Simulation summary

Ta5Ge0.75Ga2.25 [I4/mcm], random substitutional alloy | r²SCAN | mean nearest neighbour distances (Ta–Ge): 2.77 Å | mean nearest neighbour distances (Ta–Ga): 2.78 Å | mean nearest neighbour distances (Ge–Ga): 2.58 Å | mean nearest neighbour distances (Ga–Ga): 2.53 Å